According to rev-vdW-DF2, AlHCp adsorbed on Al/Ni-terminated NiAl(110) (remark: some starts fell apart, so it may be short-lived) has a shortest interfacial Al–Ni bond, adsorbate Al to surface Ni of 2.45 Å, a shortest adsorbate-surface Al-Al bond length of 2.67 Å, a shortest interfacial H–Al bond, adsorbate H to surface Al of 1.71 Å, a longest aluminum-carbon bond length in the adsorbate of 2.50 Å, a d_max(C-C) within the adsorbate of 1.44 Å and a length of the Al–H bond in the adsorbed state of 1.84 Å. According to rev-vdW-DF2, Al(CH3)Cl* on Ni(111) (remark: some starts fell apart, so it may be short-lived) has a shortest interfacial Al–Ni bond, adsorbate Al to surface Ni of 2.38 Å, a shortest interfacial Cl–Ni bond, adsorbate Cl to surface Ni of 2.33 Å, a length of the Al–C bond in the adsorbed state of 1.96 Å, a length of the C–H bond in the adsorbed state of 1.10 Å and a length of the Al–Cl bond in the adsorbed state of 2.29 Å. According to rev-vdW-DF2, AlMe2Cl adsorbed on bare NiSi(010), in the setting Pnma, whose b is the shortest axis (non-dissociative adsorption, θ = 0.89 nm⁻²) (remark: may include a relaxation of the slab itself; the thin slab distorts; the surface is metastable, as it has a lower form; at best metastable, as a reacted form is lower in r2SCAN+rVV10) has a closest bonding distance of adsorbate Al to surface Ni of 2.45 Å.